{"formula": "alpha-cristobalite SiO₂ (101) surface, single silanol coverage 4.9 /nm²", "case": "reaction Co(CO)3(NO) → Co(CO)2(NO)* + CO (neutral ligand's displacement), periodic surface cell, 1.63 nm²", "xc": "r2SCAN+rVV10", "Co-O internuclear distance across the new bond in the optimized product structure [Å]": 2.09}